Crystal	Space group	Method	Spectral width of the hyperbolic regime [eV]	Mean imaginary dielectric constant ε₂ due to interband transitions at wavelengths of 800 to 2500 nm
Nb3VW4	P4/mmm, tetragonal	r2SCAN meta-GGA	0.00	28